{"formula": "a-HfO2 with a surface OH coverage of 6.7 per nm²", "case": "full inhibitor layer of (dimethylamino)dimethyl(3,3,3-trifluoropropyl)silane (bound by SiMe2(C2H4CF3)(NMe2) + H* → SiC5H10F3* + C2H7N), 1.19 nm² cell, 1.7 molecules per nm²", "xc": "optB88-vdW//r2SCAN+rVV10", "remark": "r2SCAN+rVV10 missed its lab check on layers' densities and losses; one patch of a glass that a learned potential made", "average energy change of the reaction per molecule [eV]": -1.37}
{"formula": "clean tungsten (110) surface", "case": "MoCl5 adsorbed on a full inhibitor layer of acetone (bound by acetone → C3H5O* + ½ H2; 4.7 per nm²), less one molecule per cell,, 1.48 nm² cell, gas at 10 Pa", "xc": "transition-state theory on optB88-vdW//r2SCAN+rVV10", "remark": "not checked against measurements; the inhibitors move aside, over an unknown barrier; with estimated vibrations", "base-10 logarithm of the equilibrium fractional coverage of the intact adsorbate at 400 °C, without reactions": 0.0}
{"formula": "clean copper (111) surface", "case": "reaction Ru(dmpd)2 → Ru(dmpd)* + dmpd* (Ru(dmpd)2 = bis(2,4-dimethylpentadienyl)ruthenium), 1.48 nm² cell", "xc": "r2SCAN+rVV10", "remark": "not checked against measurements", "final-state energy with products adsorbed, relative to reactants at infinite separation [eV]": -1.30}
{"formula": "bare Mo(110) versus aminated monoclinic HfO2(001), with 3.8 bridging NH2 and 3.8 bridging OH per nm²", "case": "initial uptake of MoO2Cl2 with no inhibitor, precursor at 10 Pa", "xc": "transition-state theory on optB88-vdW//r2SCAN+rVV10 (no better than guessing on published processes)", "remark": "r2SCAN+rVV10 missed its lab check on sticking probabilities; first steps on ideal surfaces, not a film's selectivity; the limits are for a further step that takes 1 s or no time; the slab has a lower form; this approach missed its lab check on selectivity; uptake on Mo(110) may be too high; uptake on nitrided HfO2 may be too high", "lower limit of log10 of the uptake rate on Mo(110) over that on nitrided HfO2 (550 °C)": 0.1, "upper limit of log10 of the uptake rate on Mo(110) over that on nitrided HfO2 (550 °C)": 1.2}
{"formula": "methylated a-SiO2 slab modeling SiOCH, bearing 2.8 Si-CH3 groups and 1.4 OH groups per nm²", "case": "reaction Ru(tmm)(CO)3 → Ru(tmm)(CO)2* + CO (Ru(tmm)(CO)3 = tricarbonyl(trimethylenemethane)ruthenium) at a full inhibitor layer of bis(dimethylamino)dimethylsilane (bound by SiMe2(NMe2)2 + H* → SiC4H12N* + C2H7N; 0.7 per nm²), 1.45 nm² cell, gas at 10 Pa", "xc": "transition-state theory on HSE06-D3(BJ)//r2SCAN+rVV10", "remark": "not checked against measurements; a spectator ligand has slipped on or left its metal; from a constrained structure, not a true saddle; one patch of a glass that a learned potential made; the constraint may raise the top; the slab may have a lower form; the true top may be higher; with estimated vibrations", "log10 of the forward rate constant from the adsorbed state (s⁻¹) at 250 °C": -11.1}
{"formula": "amorphous Al2O3 with no terminating surface groups", "case": "reaction [C6H6N]* + HfCl4 → Cl* + [C6H6N]HfCl3 at a full inhibitor layer of aniline (bound by aniline → C6H6N* + H*; 2.7 per nm²), 1.11 nm² cell, gas at 10 Pa", "xc": "transition-state theory on ωB97M-V//r2SCAN+rVV10", "remark": "not checked against measurements; from a constrained structure, not a true saddle; one patch of a glass that a learned potential made; the products lie above the transition state; with estimated vibrations", "base-10 logarithm of the per-site net rate in s⁻¹ at 150 °C, assuming no competing reactions": -1.4, "base-10 logarithm of the per-site net rate in s⁻¹ at 250 °C, assuming no competing reactions": 1.9, "base-10 logarithm of the per-site net rate in s⁻¹ at 350 °C, assuming no competing reactions": 2.5}
{"formula": "amorphous Si3N4, surface groups: 4.3 NH2/nm² + 4.3 NH/nm²", "case": "reaction Mo(C6H6)2 → Mo(C6H6)* + C6H6 at a full inhibitor layer of acetylacetone (enol) (bound by Hacac + NH2* → C5H7O2* + NH3; 3.4 per nm²), less one molecule per cell,, 1.16 nm² cell", "xc": "rev-vdW-DF2//r2SCAN+rVV10", "remark": "not checked against measurements; an unconfirmed saddle; its edge-sharing tetrahedra may be unusually reactive; one patch of a glass that a learned potential made; the slab has a lower form", "reaction barrier from the adsorbed state [eV]": 2.36}
{"formula": "bare TiN(100)", "case": "reaction [C4H9S]* + Mo(CO)6 → [C4H9S]Mo(CO)5* + CO at a full inhibitor layer of butanethiol (bound by BuSH → C4H9S* + ½ H2; 5.6 per nm²), less one molecule per cell,, 1.78 nm² cell", "xc": "r2SCAN+rVV10", "remark": "not checked against measurements; an unconfirmed saddle; the reference layer relaxed to a lower form", "ETS − E(separated reactants) [eV]": 2.22, "reaction barrier from the adsorbed state [eV]": 2.62}